Computed values

Calculations on a vacuum-separated Hf$_{0.5}$Zr$_{0.5}$O$_2$ (001) slab containing 6 cation planes and constructed from the non-centrosymmetric orthorhombic structure (space group Pca2_1) (P along c, Hf and Zr in alternate planes, 1×2 periodicity, 2 OH⁻ on the positive polar surface and 2 H⁺ on the negative polar surface, doping 2 In_Hf and 1 V_O per 53 Å², dopant sites in the top cation layer of the positive polar surface) with one-shot HSE06 on r2SCAN+rVV10 orbitals and geometries (remark: not checked against measurements; includes a lasting rearrangement of the host; sensitive to the arrangement of H; the k-mesh can miss a band edge) yield an ionization potential of the positively poled surface of 8.17 eV, an ionisation potential at the negatively polarised face of 6.52 eV, an EA of the positively polarized surface of 3.67 eV, an EA of the negatively polarized surface of 2.02 eV and a calculated E$_g$ (counting any surface states) of 4.50 eV.